W at the bcc Mo Σ5 (210)[001] symmetric tilt GB, solute coverage of one atom per 0.89 nm² by PBEsol (remark: only its sign in r2SCAN was checked against measurements) -> Rice-Wang change in the work of separation per solute atom (negative if embrittling) (solute at its most stable site on either fracture surface) 0.01 eV
fcc Cu symmetric tilt Σ5 (210)/[001] GB with F solute, solute coverage of one atom per 0.86 nm² by PBEsol (remark: only its sign in r2SCAN was checked against measurements) -> Rice-Wang change in the work of separation per solute atom (negative if embrittling) (solute left where the cleavage finds it) -1.55 eV
C at the [1-100](11-21) STGB in hcp Ru (tilt axis [1-100], boundary plane (11-21)), solute coverage of one atom per 0.84 nm² by PBEsol (remark: only its sign in r2SCAN was checked against measurements) -> Rice-Wang change in the work of separation per solute atom (negative if embrittling) (solute at its most stable site on either fracture surface) -1.34 eV